{"compound": "AgCdO2", "space_group": "C2/m", "method": "DFT-r2SCAN", "elastic constant (C46) [GPa]": 7.5}
{"compound": "hexagonal NaSb3F10", "space_group": "P63", "method": "DFT-r2SCAN", "elastic constant (C11) [GPa]": 55.7, "elastic constant (C12) [GPa]": 26.6, "elastic constant (C13) [GPa]": 9.1, "elastic constant (C33) [GPa]": 24.8, "elastic constant (C44) [GPa]": 8.8}
{"compound": "Sc5MgZr4", "space_group": "P4/mmm", "method": "DFT-r2SCAN", "elastic constant (C11) [GPa]": 116, "elastic constant (C12) [GPa]": 26.6, "elastic constant (C13) [GPa]": 50.7, "elastic constant (C33) [GPa]": 88.9, "elastic constant (C44) [GPa]": 46.8, "elastic constant (C66) [GPa]": 20.3}
{"compound": "rhombohedral Sr6YFe(BO3)6", "space_group": "R-3", "method": "r²SCAN+U", "elastic constant (C15) [GPa]": 7.6}